Computed values

Within r2SCAN meta-GGA, GaCr2Se4 [Fd-3m] is found to have a density of states N(E) averaged over approximately E_F ± 0.4 eV of 0.325 states/eV per atom, a spin polarization ratio near the Fermi energy of 48.09 % and a largest local magnetic moment (spin contribution) of 3.320 Bohr magnetons.

A lead atom occupying a silver lattice site (Pb_Ag) (13-fold site) in CuAg2 [P4/nmm] (1 of 16 replaced) was studied in HSE06 hybrid DFT, where its density of states N(E) averaged over approximately E_F ± 0.4 eV equals 0.237 states/eV per atom.

CuLa3 [Imm2] was studied in DFT (PBEsol) (remark: without LO-TO splitting), where its highest Γ-point phonon frequency equals 124 cm^-1.

Within HSE06 hybrid DFT, Cu2NiPd [R-3m] is found to have a net spin moment of 0.3 μ_B/atom.

A molybdenum atom occupying a zirconium lattice site (Mo_Zr) in rocksalt zirconium(IV) carbide (1 of 16 replaced) was studied in r2SCAN+SOC, where its substitutional energy equals 2.2 eV.

A neutral selenium vacancy (V_Se) in a sheet of Sn3S4Se2 (27 atoms per supercell) was studied in HSE06@PBE, where its computed maximum gap around the Fermi energy equals 1.408 eV and its computed occupied-unoccupied gap equals 1.408 eV.

Within HSE06 hybrid DFT, a platinum atom occupying an aluminum lattice site (Pt_Al) in magnesium aluminium oxide [I41/amd] (1 of 8 replaced) (remark: doubtful) is found to have a computed maximum gap around the Fermi energy of 2.154 eV.

The (10-11) surface of Mg3ZnAl3 [P63/m] (7.7 Å film) was studied in HSE06 hybrid DFT, where its density of states N(E) averaged over approximately E_F ± 0.2 eV equals 0.341 states/eV per atom.

Within r2SCAN meta-GGA, the (010) surface of Cs2Se [Fdd2] (19.2 Å film) is found to have a γ_surf of 0.1 J/m2.

FePd4Pt4 [C2/m] was studied in HISS, where its net spin moment equals 0.8 μ_B/atom.

Within r2SCAN meta-GGA, the (010) surface plane of HgK2Te2 [C2/m] (film thickness 10.6 Å) is found to have an electron affinity (EA) of 2.7 eV.

A gold atom occupying a cobalt lattice site (Au_Co) in CsCl-type cobalt monosilicide [Pm-3m] (6.25% Au doping) was studied in r2SCAN meta-GGA, where its density of states N(E) averaged over approximately E_F ± 0.4 eV equals 0.480 states/eV per atom, its spin polarization ratio near the Fermi energy equals -57.15 %, its total spin moment m_s of the cell equals 12.77 Bohr magnetons and its largest local magnetic moment (spin contribution) equals 0.998 Bohr magnetons.

Within r2SCAN meta-GGA, a neutral Sc-on-Al antisite in Sc4InAlN6 [Pmm2] (48-atom cell) is found to have a mean radial shift ⟨Δr⟩ of the defect's first neighbours (negative if inward) of 0.084 angstrom and a largest displacement of a host atom of 0.116 angstrom.

Within HSE06 hybrid DFT, the (100) surface plane of Zn2CdPbSe4 [I-4] (film thickness 9.2 Å) is found to have an electron affinity (EA) of 3.2 eV.

The (100) surface plane of GaPdRuZr [I-4m2] (film thickness 6.3 Å) was studied in DFT (PBEsol), where its density of states N(E) averaged over approximately E_F ± 0.2 eV equals 0.763 states/eV per atom.

Within HSE06 hybrid DFT, a rhodium atom occupying a zinc lattice site (Rh_Zn) in lithium niobate-type zinc metagermanate (1 of 8 replaced) is found to have a substitutional energy of 3.6 eV.

An iodine atom occupying a tellurium lattice site (I_Te) (next to 3 Ge and 3 Sc) in a sheet of ScGeTe3 (1 of 12 replaced) was studied in HSE06 hybrid DFT, where its substitutional energy equals -0.7 eV.

MnFe5PtCo [Amm2] was studied in r2SCAN meta-GGA, where its computed band gap equals 0.0 eV.

A neutral tin vacancy (V_Sn) in HgSnCs2Br6 [Fm-3m] (40-atom supercell, elemental reference states) was studied in MS1 (remark: doubtful: it includes the strain energy of another functional's geometry), where its E_f equals 0.7 eV.

Neutral carbon at an interstitial site (C_i) in AuPd2Ca3 [Cmmm] (24 atoms per supercell) was studied in DFT-LDA, where its density of states N(E) averaged over approximately E_F ± 0.4 eV equals 0.426 states/eV per atom.

A tellurium atom occupying a sulfur lattice site (Te_S) in CdCu2SiSSe3 [Cm] (1 of 4 replaced) was studied in r2SCAN meta-GGA, where its lattice parameter a equals 8.072 angstrom, its b lattice parameter equals 8.082 angstrom, its lattice parameter c equals 6.739 angstrom, its mean dopant-site bond length (CN = 3) equals 2.518 angstrom and its per-atom volume change ΔV/V_0 equals 2.491 %.

AlSc2Si2 [P4/mbm] was studied in r2SCAN meta-GGA, where its density of states N(E) averaged over approximately E_F ± 0.4 eV equals 0.352 states/eV per atom.

A lutetium atom occupying a hafnium lattice site (Lu_Hf) in tetragonal perovskite strontium hafnium oxide (1 of 6 replaced) was studied in N12 (remark: doubtful: it includes the strain energy of another functional's geometry), where its substitutional energy equals 3.4 eV.

Within vdW-DF2, a neutral lead vacancy (V_Pb) (site 3 of 3) in ordered PbSe0.25Te0.75 [Pmmm] (32 atoms per supercell) (remark: doubtful: the moment doesn't fit the electron count, so bands are partly filled on this k-mesh) is found to have a computed maximum gap around the Fermi energy of 0.379 eV and a computed occupied-unoccupied gap of 0.000 eV.

The (110) surface plane of Co2La6N [C2/m] (film thickness 14.9 Å) was studied in BEEF-vdW, where its computed band gap equals 0.0 eV.

C substituting for B in SrPt2B [P3212] (1 in 9) was studied in DFT (PBEsol), where its substitutional energy equals 1.5 eV.

A hafnium atom occupying a titanium lattice site (Hf_Ti) in Al2Nb2Ti [P4/mbm] (1 of 6 replaced) was studied in HSE06 hybrid DFT, where its substitutional energy equals -0.2 eV.

Neutral hydrogen at an interstitial site (H_i) in ordered In0.375Ga0.625N [Cm] (32-atom supercell, elemental reference states) was studied in MACE-MPA-0 (machine-learned potential), where its E_f equals 0.9 eV.

Within HISS+SOC, the (010) surface of SrCuBiSe3 [P21/m] (6.1 Å film) is found to have an ionization potential (IP) of 5.2 eV.

In2ZnSe3S [Cm] was studied in HSE06 hybrid DFT, where its computed band gap equals 1.9 eV.

Within DFT (PBEsol), ZrVSi2O7 [C2] is found to have a largest local magnetic moment (spin contribution) of 2.497 Bohr magnetons.

Within r2SCAN+SOC, the (110) surface plane of AlRu2Sc3 [P4/mmm] (film thickness 4.6 Å) is found to have a work function of 4.0 eV.